Computed values

Crystal  Symmetry  System  Method  Remark  Result  measured
tetragonal Sr2ScS3F  I4mm  at 4.5 GPa  revPBE  doubtful  harmonic average of the effective mass of holes over crystal directions 0.530 m_e  -
rhombohedral YInAlGaO6  R3  +0.5% biaxial strain in the (0001) plane  r2SCAN+D3(BJ)-ATM  -  harmonic average of the effective mass of holes over crystal directions 2.232 m_e  -
monoclinic Mg4HfSnO8  C2/m  -  r2SCAN+rVV10  doubtful  harmonic average of the effective mass of holes over crystal directions 2.116 m_e  -
CrCl2  Pnn2  -2.4% biaxial strain in the (001) plane  PBE  -  harmonic average of the effective mass of holes over crystal directions 4.913 m_e; largest single-site spin moment (m_max) 3.558 μ_B  unstrained CrCl2 (distorted rutile, Pnnm): ordered moment 3.86 μB (for Cr)
tetragonal BaTiO3  -  +1% uniaxial strain along [001]  PBE  doubtful  harmonic average of the effective mass of holes over crystal directions 1.294 m_e  -
tetragonal SrFCl  P4/nmm  on the lattice of BaFCl  PBE  doubtful  harmonic average of the effective mass of holes over crystal directions 2.444 m_e  -
orthorhombic ordered SnS0.5Se0.5  Pmn21  -1.5% biaxial strain in the (010) plane  rev-vdW-DF2  -  harmonic average of the effective mass of holes over crystal directions 0.219 m_e; elastic strain energy 3.369 meV per atom; mean in-plane normal stress in the tension-positive convention -1.379 GPa  -
6H-SiC  -  +1.5% biaxial strain in the (0001) plane  GLLB-SC  -  harmonic average of the effective mass of holes over crystal directions 0.613 m_e  unstrained SiC (6H, P63mc): hole mass 1 m_e
trigonal In3GaAl2N6  P3m1  -2% uniaxial strain along [0001]  PBEsol  -  harmonic average of the effective mass of holes over crystal directions 0.360 m_e; elastic strain energy 3.982 meV per atom; uniaxial stress σ (positive in tension) -4.669 GPa  -
monoclinic Na2H3CO4F  P21/m  -  PBEsol  doubtful  harmonic average of the effective mass of holes over crystal directions 5.335 m_e  -
zinc-blende BP  -  -  LDA  -  harmonic average of the effective mass of holes over crystal directions 0.282 m_e  -
B1 CaO  -  -  GLLB-SC  -  harmonic average of the effective mass of holes over crystal directions 1.136 m_e  -
trigonal GaB2N2P  P3m1  on the lattice of AlB2N2P  r²SCAN  -  harmonic average of the effective mass of holes over crystal directions 0.356 m_e  -
orthorhombic Ge2CO6  C222  on the lattice of Si2CO6  PBE  doubtful  harmonic average of the effective mass of holes over crystal directions 2.946 m_e  -
orthorhombic BaO2  Pnma  at 3 GPa  LAK  doubtful  harmonic average of the effective mass of holes over crystal directions 2.488 m_e  -
YNbO4  P21/c  -  vdW-DF  -  harmonic average of the effective mass of holes over crystal directions 4.591 m_e  -
cubic Sr2Ta2O7  Fd-3m  -  mBJ  -  harmonic average of the effective mass of holes over crystal directions 1.752 m_e  -
tetragonal BaSrTi2O6  P4/mmm  +3% uniaxial strain along [001], other dimensions held  PBEsol  doubtful  harmonic average of the effective mass of holes over crystal directions 1.143 m_e  -
tetragonal SrSnBr4  P4/nmm  at 4 GPa  LDA  -  harmonic average of the effective mass of holes over crystal directions 0.795 m_e  -
rhombohedral Ga3ScO6  R3  -  PBEsol  doubtful  harmonic average of the effective mass of holes over crystal directions 1.820 m_e  -
trigonal YIn5N6  P-3m1  -  rSCAN  doubtful  harmonic average of the effective mass of holes over crystal directions 0.461 m_e  -
monoclinic ZrSn2GeSi2N8  Pm  -3% uniaxial strain along [001]  PBE  doubtful  harmonic average of the effective mass of holes over crystal directions 1.851 m_e  -
Ge3Si  R3m  -  GFN1-xTB (tight binding)  doubtful: the gap is so narrow that the bands may be inverted  harmonic average of the effective mass of holes over crystal directions 0.106 m_e  -
rhombohedral Li7TaO6  R3  +1% biaxial strain in the (0001) plane  PBEsol  doubtful: the differences between the cells may be largely numerical noise or rounding  harmonic average of the effective mass of holes over crystal directions 1.162 m_e  -
trigonal TiO2  P3221  on the lattice of SnO2  PBE  doubtful  harmonic average of the effective mass of holes over crystal directions 2.124 m_e  unstrained TiO2 (anatase, I41/amd): hole mass 0.8 m_e
monoclinic ordered Sn0.5Si0.5O2  C2  -1.2% biaxial strain in the (010) plane  PBE  -  harmonic average of the effective mass of holes over crystal directions 2.348 m_e; elastic strain energy 1.342 meV per atom; mean in-plane normal stress in the tension-positive convention -0.726 GPa  -
monoclinic ordered Ge0.1875Si0.8125  Cm  -0.8% biaxial strain in the (001) plane  GFN1-xTB (tight binding)  -  harmonic average of the effective mass of holes over crystal directions 0.273 m_e; elastic strain energy 1.337 meV per atom; mean in-plane normal stress in the tension-positive convention -1.200 GPa  -
YPb2TaO6  Amm2  +4.5% uniaxial strain along [010]  PBE  -  harmonic average of the effective mass of holes over crystal directions 0.816 m_e; elastic strain energy 10.03 meV per atom; uniaxial stress σ (positive in tension) 4.308 GPa  -
orthorhombic ordered Hf0.75Zr0.25O2  Pmm2  -2.4% biaxial strain in the (100) plane  PBE  doubtful  harmonic average of the effective mass of holes over crystal directions 1.671 m_e  -
monoclinic ordered Ga0.5Al0.5N  Cm  -  PBE  -  harmonic average of the effective mass of holes over crystal directions 0.651 m_e  -
trigonal ordered Na0.5Li0.5S  P3m1  +1.5% biaxial strain in the (0001) plane, other dimensions held  WC  -  harmonic average of the effective mass of holes over crystal directions 1.485 m_e  -
LiNbO3-type ZnGeO3  R3c  +2% biaxial strain in the (0001) plane, other dimensions held  PBE+D3  doubtful  harmonic average of the effective mass of holes over crystal directions 3.465 m_e  -